Compound	Symmetry	Case	Functional	Substitution energy [eV]
ordered Ge₁.₅Si₁.₅N₄	Pm	Ga substituting for Ge (site 3 of 3), 1 in 6	PET-MAD-S 1.6 (machine-learned potential)	0.68